Calculated properties

## F₃Y in P3̄c1
r2SCAN results
theoretical density: 5.28 g cm⁻³
cohesive energy: 6.15 eV/atom
observed: F3Y (Pnma): density 5.07 g/cm³, cohesive energy 6.14 eV per atom (heats of formation)